Rh3Al16 (Ccce) by DFT-r2SCAN → elastic tensor component C11 193 GPa, elastic tensor component C12 61.0 GPa, elastic tensor component C13 47.5 GPa, elastic tensor component C22 281 GPa, elastic tensor component C23 61.8 GPa, elastic tensor component C33 195 GPa
CaIrPdSi2 (I-4m2) by DFT-r2SCAN → elastic tensor component C11 201 GPa, elastic tensor component C12 69.1 GPa, elastic tensor component C13 101 GPa, elastic tensor component C33 205 GPa, elastic tensor component C44 77.4 GPa, elastic tensor component C66 46.4 GPa
Rh2Zr4N (Fd-3m, No. 227) by DFT-r2SCAN → elastic tensor component C11 283 GPa, elastic tensor component C12 122 GPa, elastic tensor component C44 57.9 GPa
ZnK2SiO4 (Pca21, No. 29) by DFT-r2SCAN → elastic tensor component C11 117 GPa, elastic tensor component C12 27.2 GPa, elastic tensor component C13 61.1 GPa, elastic tensor component C22 112 GPa, elastic tensor component C23 59.9 GPa, elastic tensor component C33 105 GPa
Al4Au3Sr (P4/mmm, No. 123) by DFT-r2SCAN → elastic tensor component C11 147 GPa, elastic tensor component C12 45.6 GPa, elastic tensor component C13 73.7 GPa, elastic tensor component C33 132 GPa, elastic tensor component C44 41.5 GPa, elastic tensor component C66 28.1 GPa
C16H20CuN14 (P-1) by r2SCAN+rVV10 → elastic tensor component C24 0.1 GPa, elastic tensor component C25 -2.3 GPa, elastic tensor component C26 -0.5 GPa, elastic tensor component C34 0.0 GPa, elastic tensor component C35 10.3 GPa, elastic tensor component C36 0.4 GPa
CaNiPtGe2 (I-4m2) by DFT-r2SCAN → elastic tensor component C11 159 GPa, elastic tensor component C12 50.7 GPa, elastic tensor component C13 83.7 GPa, elastic tensor component C33 164 GPa, elastic tensor component C44 42.5 GPa, elastic tensor component C66 8.4 GPa
SbTe (P-3m1, No. 164) by r2SCAN+rVV10 → elastic tensor component C11 80.5 GPa, elastic tensor component C12 22.0 GPa, elastic tensor component C13 22.0 GPa, elastic tensor component C33 33.5 GPa, elastic tensor component C44 26.7 GPa, elastic tensor component C14 14.2 GPa